Computed values

Formula; Symmetry; System; Theory; Result
ordered In0.25Al0.75P0.5As0.5; R3m, No. 160; -; AM05; mean atomic volume 22.9 A^3/atom
CaMgTi4O8; Amm2, No. 38; -; DFT-r2SCAN; mean atomic volume 10.2 A^3/atom
Sr3Ca3GeO8; C2/m; -; DFT-PBEsol; "arithmetic mean of the Voigt and Reuss shear moduli 62.30 GPa; VRH Young's modulus 155.6 GPa; max. Γ phonon freq. (computed cell) 529.8 cm-1; energy relative to the composition-weighted average of Ca6GeO8 and Sr6GeO8 in their Fm-3m forms 30.30 meV/atom; Poisson's ratio (Voigt–Reuss–Hill average) 0.249; polycrystalline P-wave velocity 6.605 km s⁻¹"
KNa2LaI6; R3, No. 146; +1.5% (0001) biaxial strain; r2SCAN+D3(BJ); "lowest ω_opt(Γ) (< 0 if imaginary) 32.39 cm-1; relative permittivity εr (electronic contribution, averaged over directions) 3.279; polarization-averaged long-wavelength refractive index 1.811; double refraction (ne − no) 0.000"